First-principles data

AsF₄ (P1), P = 6 GPa | HSE06+D3(BJ) | calculated band gap Eg 6.61 eV
BaF₆Ge₂ (Immm) | r²SCAN+rVV10 | calculated band gap Eg 3.64 eV